zirconium nitride ZrN (Fm3̄m), F interstitial (Fᵢ), under 1 bar of F2, if no compound forms by PBEsol on rescaled r2SCAN geometries (remark: not checked against measurements) => log₁₀ solubility of F (F/host atomic ratio) at 100 °C -9.1, log₁₀ solubility of F (F/host atomic ratio) at 400 °C -7.2, log₁₀ solubility of F (F/host atomic ratio) at 800 °C -6.3
NiAl intermetallic (Pm3̄m), F interstitial (Fᵢ), under 1 bar of F2, if no compound forms by r2SCAN+rVV10 on rescaled r2SCAN geometries (remark: not checked against measurements) => log₁₀ solubility of F (F/host atomic ratio) at 100 °C -4.8, log₁₀ solubility of F (F/host atomic ratio) at 400 °C -4.2, log₁₀ solubility of F (F/host atomic ratio) at 800 °C -3.9
Al (Fm3̄m), F interstitial (Fᵢ), under 1 bar each of HF and H2, if no compound forms by RPBE on rescaled r2SCAN geometries (remark: not checked against measurements) => log₁₀ solubility of F (F/host atomic ratio) at 100 °C -16.1, log₁₀ solubility of F (F/host atomic ratio) at 400 °C -10.6, log₁₀ solubility of F (F/host atomic ratio) at 800 °C -8.0
tungsten nitride WN (Pm3̄m), F interstitial (Fᵢ), F takes a site of N and pushes that atom out, under 1 bar of F2, if no compound forms by RPBE on rescaled r2SCAN geometries (remark: not checked against measurements; the lowest interstitial has a host atom off its site, which may take a high barrier to reach; in the undisturbed crystal it would dissolve less, bind to vacancies much more strongly and perhaps move faster) => log₁₀ solubility of F (F/host atomic ratio) at 800 °C -2.5
Mo3Al (Pm-3n), interstitial F, under 1 bar of F2, if no compound forms by RPBE on rescaled r2SCAN geometries (remark: not checked against measurements) => log₁₀ solubility of F (F/host atomic ratio) at 100 °C -26.3, log₁₀ solubility of F (F/host atomic ratio) at 400 °C -16.4, log₁₀ solubility of F (F/host atomic ratio) at 800 °C -11.7
Ni2Si (Pnma), interstitial F, under 1 bar each of HF and H2, if no compound forms by r2SCAN+rVV10 on rescaled r2SCAN geometries (remark: not checked against measurements) => log₁₀ solubility of F (F/host atomic ratio) at 100 °C -56.1, log₁₀ solubility of F (F/host atomic ratio) at 400 °C -33.2, log₁₀ solubility of F (F/host atomic ratio) at 800 °C -22.5
ScAl intermetallic (Pm3̄m), F interstitial (Fᵢ), under 1 bar each of HF and H2, if no compound forms by PBEsol on rescaled r2SCAN geometries (remark: not checked against measurements) => log₁₀ solubility of F (F/host atomic ratio) at 400 °C -2.4, log₁₀ solubility of F (F/host atomic ratio) at 800 °C -2.8
Pt (Fm3̄m), F at a vacancy trap site, vacancies in equilibrium, under 1 bar of F2, if no compound forms by RPBE on rescaled r2SCAN geometries (remark: not checked against measurements; run without spin, though r2SCAN would give the crystal moments) => log₁₀ solubility of F (F/host atomic ratio) at 100 °C -12.5, log₁₀ solubility of F (F/host atomic ratio) at 400 °C -8.4, log₁₀ solubility of F (F/host atomic ratio) at 800 °C -6.4
IrAl intermetallic (Pm3̄m), F interstitial (Fᵢ), under 1 bar each of HF and H2, if no compound forms by r2SCAN meta-GGA (remark: not checked against measurements; the real crystal is probably full of vacancies, unlike this ideal one) => log₁₀ solubility of F (F/host atomic ratio) at 100 °C -68.1, log₁₀ solubility of F (F/host atomic ratio) at 400 °C -39.5, log₁₀ solubility of F (F/host atomic ratio) at 800 °C -26.2
Ir (Fm-3m), F trapped at a vacancy, vacancies in equilibrium, under 1 bar of F2, if no compound forms by r2SCAN+rVV10 on rescaled r2SCAN geometries (remark: not checked against measurements) => log₁₀ solubility of F (F/host atomic ratio) at 100 °C -26.8, log₁₀ solubility of F (F/host atomic ratio) at 400 °C -16.1, log₁₀ solubility of F (F/host atomic ratio) at 800 °C -11.1
hafnium nitride HfN (Fm3̄m), F interstitial (Fᵢ), under 1 bar of F2, if no compound forms by PBEsol on rescaled r2SCAN geometries (remark: not checked against measurements) => log₁₀ solubility of F (F/host atomic ratio) at 100 °C -13.1, log₁₀ solubility of F (F/host atomic ratio) at 400 °C -9.5, log₁₀ solubility of F (F/host atomic ratio) at 800 °C -7.7
TiAl intermetallic (P4/mmm), F interstitial (Fᵢ), under 1 bar each of HF and H2, if no compound forms by RPBE on rescaled r2SCAN geometries (remark: not checked against measurements; run without spin, though r2SCAN would give the crystal moments) => log₁₀ solubility of F (F/host atomic ratio) at 100 °C -21.0, log₁₀ solubility of F (F/host atomic ratio) at 400 °C -13.8, log₁₀ solubility of F (F/host atomic ratio) at 800 °C -10.3
Ag (Fm3̄m), F interstitial (Fᵢ), under 1 bar of F2, if no compound forms by r2SCAN meta-GGA (remark: not checked against measurements; beyond the dilute limit, so only a formal value) => log₁₀ solubility of F (F/host atomic ratio) at 100 °C 12.7, log₁₀ solubility of F (F/host atomic ratio) at 400 °C 5.2, log₁₀ solubility of F (F/host atomic ratio) at 800 °C 1.8
titanium silicide TiSi (Pnma), F interstitial (Fᵢ), under 1 bar each of HF and H2, if no compound forms by r2SCAN+rVV10 on rescaled r2SCAN geometries (remark: not checked against measurements) => log₁₀ solubility of F (F/host atomic ratio) at 100 °C -33.7, log₁₀ solubility of F (F/host atomic ratio) at 400 °C -20.9, log₁₀ solubility of F (F/host atomic ratio) at 800 °C -14.9
Cu (Fm3̄m), F at a vacancy trap site, vacancies in equilibrium, under 1 bar of F2, if no compound forms by PBEsol on rescaled r2SCAN geometries (remark: not checked against measurements; it has a very soft mode at the vacancy, so its vibrations are rough; beyond the dilute limit, so only a formal value) => log₁₀ solubility of F (F/host atomic ratio) at 100 °C 2.8, log₁₀ solubility of F (F/host atomic ratio) at 400 °C 0.7, log₁₀ solubility of F (F/host atomic ratio) at 800 °C -0.1
W (Pm-3n), interstitial F, under 1 bar each of HF and H2, if no compound forms by r2SCAN meta-GGA (remark: not checked against measurements) => log₁₀ solubility of F (F/host atomic ratio) at 100 °C -69.5, log₁₀ solubility of F (F/host atomic ratio) at 400 °C -40.7, log₁₀ solubility of F (F/host atomic ratio) at 800 °C -27.2